First-principles data

interstitial carbon near the interface of nitridated SiO2 on 4H-polytype SiC(11-20), 7.3 Å into 4H-SiC from interface 2, bonded to 1 C + 2 Si at charge +2 and to 1 C + 3 Si at charge -2 by HISS (remark: one site in one model; the same calculation in HSE06 missed its lab check) → effective correlation energy U_eff at charge state +1 0.72 eV, effective correlation energy U_eff at charge state 0 1.40 eV, effective correlation energy U_eff at charge state -1 0.17 eV